Computed values

- amorphous InGaZnO4, O atom (bonded to 1 In and 3 Zn; 3.63 Å from the defect) at interstitial H (charge +1; as a hydroxyl; nearest metals Ga at 2.4 Å, Ga at 2.5 Å, In at 2.5 Å, In at 2.6 Å and Zn at 3.3 Å): HSE06 on r2SCAN geometries (remark: such values missed their lab check; a learned potential made the glass) oxygen-17 quadrupolar coupling C_Q 1.98 MHz